Computed values

1. F⁻-induced Si–O bond scission in the SiO2 model cluster Si(OH)2F-OSi(OH)3 in water, no further explicit waters, etchant at 1 mol/L, associative path: ωB97M-V/C-PCM//B3LYP-D4 (remark: this method missed its lab check; the change with temperature is unreliable; with so few waters the barrier may be far off) log10(k_Eyring/s⁻¹) per bond at 80 °C with 1 mol/L etchant 2.8
2. rutile SnO2 (P4_2/mnm, #136), Zn on the Sn site (ZnSn), charge +2, spin 2, about C2v symmetry, nucleus: Sn with 6 O at 2.04 to 2.07 Å, 4.71 Å from the atom with the most spin, mean of 2 alike: r²SCAN on HSE06 geometries (remark: a lower, rearranged state exists) N↑ − N↓ in the atom's Voronoi cell -0.001 electrons
3. clean Si0.5Ge0.5(001)-2×1, strained to the lattice of Si (−2.0%), reaction SiH3CH3(g) → SiH2CH3* + H* (dissociative adsorption; SiH2CH3 goes to the Ge atom and H to the Si atom) at the two atoms of one dimer (bare Si and bare Ge), 2.36 nm² cell: r²SCAN+rVV10 (remark: one random arrangement of the alloy) Si–Ge distance for the bond formed in the reaction, in the product 2.37 Å, H–Si distance for the bond formed in the reaction, in the product 1.49 Å
4. W(100) + 10.0 F/nm² (adsorbed on the bare surface), reaction F(g) → F(surface), 0.80 nm² cell: r²SCAN+rVV10 (remark: this method missed its lab check; r2SCAN+rVV10's magnetism here may be an artefact) mean ΔE_rxn from zero up to this coverage -5.63 eV
5. MoO2Cl2 adsorbed on bare Cu(110), coverage 0.93 per nm², intact: r²SCAN+rVV10 (remark: this method missed its lab check; partly dissociated, with a bond stretched by over 18%; at best metastable, as a reacted form is lower in r2SCAN+rVV10) adsorption energy (negative if bound) -2.90 eV
6. a free-standing (101) film of 6 cation layers cut from anatase (I41/amd) TiO2, 2×1 cell, bare, doped with 1 Ce for Ti per 39 Å² cell, dopants in the middle layers: r²SCAN+rVV10 (remark: not checked against measurements) mean CN_eff(Ce) 5.9, average Ce bond length 2.164 Å, mean net atomic charge of Ce from Bader analysis 2.39 e, average bond vector change in regions remote from the dopants 0.02 Å
7. bixbyite In2O3 (Ia-3, #206), C–Ga complex (CO–GaIn), in its lowest form at each charge: HSE (remark: not checked against measurements) lowest principal value of the defect elastic dipole, q = +4, Fermi energy at the valence-band maximum (expansion positive) 12.9 eV, elastic dipole P_mid (intermediate eigenvalue, positive for outward expansion of the crystal), charge +4, E_F = VBM 16.7 eV, elastic dipole tensor, max. principal value (q = +4, E_F at VBM, > 0 for expansion) 26.6 eV
8. 4H-SiC, Si–H complex (Si_C–H_i), on the quasi-cubic site of C, net spin 1 μB at charge 0 and 0 μB at charge -1, in a metastable form at charge 0: HSE (remark: one charge is never the lowest (negative U); such values missed their lab check) E_rel (q = 0, from the q = -1 geometry) 0.31 eV, Huang–Rhys factor on the q = 0 potential energy surface, starting from the q = -1 structure 4.9, 1D effective phonon energy ħΩ, charge 0, 0/-1 CCD 54 meV, E_rel (q = -1, from the q = 0 geometry) 0.35 eV, Huang–Rhys factor on the q = -1 potential energy surface, starting from the q = 0 structure 5.1, 1D effective phonon energy ħΩ, charge -1, 0/-1 CCD 59 meV
9. GeS2 glass, reaction Ge-S + H2 → Ge-H + H-S of one molecule with one Ge-S bond, at one 2.26 Å bond picked as typical, with the attacked Ge bonded to 4 S, and the leaving S to 2 Ge at an angle of 83° to the bond, with the molecule beside it, before it reacts: r²SCAN+rVV10 (remark: a learned potential made the glass) d(Ge–S) between the attacked and leaving atoms 2.26 Å, Ge–H attack distance (target atom to the attacking atom of the molecule) 6.16 Å, H(attacking)–H(transferred) distance 0.75 Å, distance between the leaving S and the transferred H 4.46 Å
10. amorphous oxide of Ga and Zn in the atomic ratio 1:2, Zn atom (neighbours O at 1.92, 1.95 and 2.04 Å; nearest metal Zn at 2.66 Å; 1.81 Å from the defect) with the most spin in its sphere at an O vacancy holding one H (charge 0; as H on metal; the missing O was bonded to 4 Zn; nearest metals Zn at 1.5 Å, Zn at 1.6 Å, Zn at 1.8 Å, Zn at 2.4 Å and Zn at 3.5 Å): HSE06 on r²SCAN geometries (remark: not checked against measurements; a learned potential made the glass; the isotropic part lacks core polarization; this form is never the stable one in HSE06) Fermi contact term a_iso for ⁶⁷Zn 380 MHz, principal ⁶⁷Zn hyperfine coupling constant of smallest magnitude 366 MHz, ⁶⁷Zn hyperfine principal value (intermediate in magnitude) 369 MHz, largest-magnitude principal value of the ⁶⁷Zn hyperfine tensor 405 MHz
11. an extra Ni atom in hydrogenated amorphous silicon carbonitride (SiCN:H) with 21% H, charge +1, mean over cells: r²SCAN (remark: the glass is a bond-switching model) Q_Bader(Ni) at the saddle point of the migration path 0.46 e, total spin moment at the transition state (TS) of the hop 1 μB, distance from Ni to its nearest atom at the transition state of migration 1.87 Å, E_strain of the glass (transition state of migration) 0.54 eV
12. monoclinic ZrO2, La–H complex (La_Zr–H_i), charge -1, spin 1/2, about C1 symmetry, nucleus: O with 4 Zr at 2.14 to 2.26 Å, 2.19 Å from the atom with the most spin: HSE (remark: this charge is never the stable one) isotropic hyperfine interaction with the oxygen-17 nucleus -0.40 MHz, uniaxial hyperfine constant b of the oxygen-17 nucleus (A∥ = a + 2b) -6.58 MHz, ¹⁷O quadrupole coupling constant -0.61 MHz, quadrupole asymmetry parameter 0.26, N↑ − N↓ in the atom's Voronoi cell 0.076 electrons, p contribution to the site's PAW-sphere spin magnetisation 0.018 electrons
13. amorphous oxide of In and Ga in the atomic ratio 3:1, O atom (neighbours Ga at 1.85 Å (which has 4 O), In at 2.08 Å (6 O), In at 2.16 Å (6 O)), defect-free, quenched sample 6, 1 eV broadening, energy scale calibrated to ZnO's measured peak: LAK with a full core hole on r²SCAN geometries (remark: not checked against measurements; a learned potential made the glass) σ_peak (O K-edge absorption, 1st of 2 peaks) 1.12 Mb, σ_peak (O K-edge, 2nd of 2 peaks) 0.87 Mb
14. a free-standing (100) film of 6 cation layers cut from polar orthorhombic (Pca21) HfO2, polar axis c, with 4 H2O taken up on each face per 25 Å² cell: HSE06 on r²SCAN+rVV10 geometries (remark: the same calculation in r2SCAN+rVV10 missed its lab check; the bare film is only metastable) mean H2O uptake energy per molecule, relative to the adsorbate-free film (negative if downhill) -0.890 eV
15. [Fe(C2H3N3)2(H2O)4]²⁺ complex in water, octahedral, quintet, ligand bound by 2 ring N, protonated at ring N ×2; ligand, in any protonation state: 1,2,4-triazole: ωB97M-V/SMD//B3LYP-D4 with 12 explicit outer waters total intrinsic atomic orbital (IAO) charge on the outer waters 0.32 e
16. bare Ni(111) substrate, ordered monolayer of the carboxylic acid C3H6O2 (R-COOH → RCOO* + ½ H2, R = ethyl), 4.81 molecules per nm², 1 per cell: rev-vdW-DF2 average number of bonds between adsorbate and surface, N_b 2 per molecule, mean bond length between adsorbate O and surface Ni 1.94 Å
17. amorphous In-Ga oxide (In:Ga = 1:1), Ga atom (bonded to 4 O; 3.45 Å from the defect) at an O vacancy (charge +2; the missing O was bonded to 1 In and 2 Ga; nearest metals In at 2.4 Å, Ga at 2.9 Å, In at 3.3 Å, Ga at 3.4 Å and Ga at 3.5 Å): HSE06 on r²SCAN geometries (remark: such values missed their lab check; a learned potential made the glass; includes a lasting rearrangement of the glass) ⁷¹Ga quadrupole coupling constant (C_Q) 11.5 MHz
18. (2×2) phase of fcc-site O on Ir(111) at 1/4 ML coverage, Br atom (in Br3Ti; bonded to Ti) of reacted TiBr4 (split into Br3Ti (on Ir and O) and Br (on Ir)), coverage 0.98 per nm²: r²SCAN+rVV10 (remark: other products may be lower) bromine–titanium bond length 2.38 Å, Δz above the uppermost heavy atom of the adsorbate-free surface 3.7 Å
19. reaction Ti(CH3)2Cp2* + H* → Ti(CH3)2(Cp)* + CpH* on Si-terminated C54-TiSi2(111) precovered with 13.2 H per nm², 1.82 nm² cell: optB88-vdW//rev-vdW-DF2 (remark: the same calculation in rev-vdW-DF2 missed its lab check on clean surfaces' barriers; the layer has a lower arrangement that the search missed; the surface itself rearranges; the layer rearranges into a lower form than its reference; the search may have missed a lower arrangement of the layer; may include a further rebuilding of the surface; only an estimate, as no saddle converged; the clean surface's cell may differ in width; the clean surface's value is doubtful) change in transition-state energy from the clean surface, with both energies relative to the gas -0.44 eV
20. Ge-I, substitutional cerium: r²SCAN with HSE06 band edges (remark: an unsure finite-size correction; not converged with the cell's size; this method missed its lab check on levels) ZPL (e⁻ capture at q = +1) 0.55 eV, Franck–Condon relaxation energy on electron trapping by the +1 charge state 0.11 eV, mean phonon energy of the q → q − 1 electron-capture transition with q = +1 17 meV, lower limit on the Huang–Rhys factor for electron capture by a center of charge +1 6.4, classical electron capture barrier ΔE_b (initial charge +1) 0.47 eV, PL band width W(300 K) for electron capture by the +1 state 0.18 eV
21. silicon-doped GaSb (F-43m) with a dopant concentration of 2.7×10²⁰ atoms/cm³ (1.56% of the gallium replaced), periodic array of neutral dopants, at the undoped r2SCAN+rVV10 lattice, no spin-orbit coupling: LAK on r²SCAN geometries (remark: the same calculation in HSE06 missed its lab check; the sampled k-points may miss some valleys) E_F relative to the VB edge 1.086 eV, optical band gap widening 0.363 eV, electron optical effective mass 0.166 mₑ, Drude plasma frequency 1.51 eV
22. amorphous oxide of In and Ga in the atomic ratio 2:1, In atom (bonded to 5 O; 3.37 Å from the defect) at an O vacancy (charge +2; the missing O was bonded to 2 In and 1 Ga; nearest metals Ga at 2.1 Å, In at 2.3 Å, In at 2.4 Å, In at 3.4 Å and In at 3.6 Å): r²SCAN (remark: such values missed their lab check, which had only other elements; a learned potential made the glass) ¹¹⁵In quadrupolar coupling constant C_Q 274 MHz, η (EFG) 0.12
23. bare β-Si3N4(10-10), C atom (in a molecule with no bond to the surface; bonded to 3 H and Ga; C-Ga 1.88 Å) of intact adsorbed GaMe3, coverage 0.76 per nm²: r²SCAN on r²SCAN+rVV10 geometries (remark: partly dissociated, with a bond stretched by over 18%; at best metastable, as a reacted form is lower) Bader atomic charge q(C) in the electronic ground state -0.60 e
24. Ti2N (P4_2/mnm, #136), Zn diffusing by the vacancy mechanism, on Ti's site, paired with a vacancy of Ti: RPBE on r²SCAN geometries (remark: not checked against measurements; activation energies built on it missed their lab check) diffusion barrier along [001] 2.08 eV, upper bound on the migration barrier for three-dimensional diffusion 2.08 eV
25. reaction Rh(EtCp)(cod)* → Rh(cyclo[CH2CH2CHCHCH2CHCHCH])(EtCp)* + H* on Rh(111) precovered with 1.3 (EtCp) per nm², 1.57 nm² cell, cod: 1,5-cyclooctadiene: harmonic transition-state theory on r²SCAN+rVV10//rev-vdW-DF2 (remark: the same calculation in rev-vdW-DF2 missed its lab check on clean surfaces' barriers; the slab's lower magnetic state isn't used; may be too fast, as any rise to the separated fragments isn't counted) log₁₀ of the forward rate constant k_f (s⁻¹) at 200 °C 8.5, log₁₀ of the forward rate constant k_f (s⁻¹) at 300 °C 9.3, log₁₀ of the forward rate constant k_f (s⁻¹) at 400 °C 9.8
26. the aqueous cleavage of the Si-O bond of Si(OH)3-OH by F⁻, 4 further explicit waters, etchant at 1 mol/L, associative path: LC-ωPBE-D3(BJ)/SMD//B3LYP-D4 (remark: this method missed its lab check) activation free energy at 25 °C (largest rise from the reactants or any earlier minimum) 80.4 kJ mol⁻¹, log10(k_Eyring/s⁻¹) per bond at 25 °C with 1 mol/L etchant -1.3
27. clean α-Al2O3(0001) surface, one impact of a neutral 25 eV Ar atom, incident along the normal, on a line that passes 0.74 Å from O 0.1 Å below the top and 1.36 Å from Al at the top, slab at 0 K, depths below the host's highest atom, negative above it: r²SCAN molecular dynamics (remark: one trajectory, not a mean) nearest-neighbor distance d_NN of the projectile at 1.2 fs 3.83 Å, nearest-neighbor distance d_NN of the projectile at 7.1 fs 3.19 Å, nearest-neighbor distance d_NN of the projectile at 13 fs 2.57 Å, nearest-neighbor distance d_NN of the projectile at 18.9 fs 2.01 Å, nearest-neighbor distance d_NN of the projectile at 26.5 fs 1.71 Å, nearest-neighbor distance d_NN of the projectile at 43.7 fs 2.00 Å
28. the aqueous oxidation of the Ge-Si bond of GeHF2-SiH3 (a cluster model of SiGe) by HO2⁻, 3 further explicit waters, etchant at 1 mol/L, multistep oxidation: ωB97M-V/C-PCM//B3LYP-D4 (remark: this method missed its lab check; the change with temperature is unreliable; counts from a minimum that may not be reached; ωB97M-V's barriers for Ge and SiGe are far above those from measured etch rates) log10(k_Eyring/s⁻¹) per bond at 80 °C with 1 mol/L etchant 3.1
29. the aqueous cleavage of the Si-N bond of SiF3-NHSiH3 (a cluster model of silicon nitride) by OH⁻, 6 further explicit waters, etchant at 1 mol/L, associative path: LC-ωPBE-D3(BJ)/SMD//B3LYP-D4 (remark: this method missed its lab check; the change with temperature is unreliable; ωB97M-V's Si-N barriers are far below those from measured etch rates) log10(k_Eyring/s⁻¹) per bond at 80 °C with 1 mol/L etchant 4.9
30. SiO2(101) surface in the α-cristobalite phase with a silanol number of 4.9 OH/nm² (single silanols), etch step (*NH)SiF(CH3)2 + HF(g) + NH3(g) → *NH2 + NH3(g) + SiF2(CH3)2(g) (HF breaking the last Si-N back bond, with NH3 as the proton's relay), 1.63 nm² cell: rev-vdW-DF2//r²SCAN+rVV10 (remark: r2SCAN+rVV10 missed its lab check on barriers; a higher saddle may lie on the way; a proton is already shared or passed in the adsorbed state) E_act (adsorbed reactants → TS) 0.73 eV, overall barrier height (greatest energy of any state above any preceding one, desorption steps included) 1.07 eV
31. a single W adatom on Si(100)-(2×1), with one Cl on each dimer atom, including any reaction with the surface: rev-vdW-DF2 (remark: the same calculation in r2SCAN+rVV10 missed its lab check; an atom lies within the surface; it reacts with the surface, and a lower structure may well be missing) binding energy relative to the free atom (positive = bound) 5.51 eV
32. bare Pt(111) substrate, ordered monolayer of the phosphonic acid C18H39O3P (R-PO(OH)2 → RPO3H* + ½ H2, R = octadecyl), 5 molecules per nm², 1 per cell: rev-vdW-DF2 (remark: this kind of calculation missed its lab check; such tilts were far too large; includes a rearrangement of the surface) tail-group tilt (from surface normal) 33 °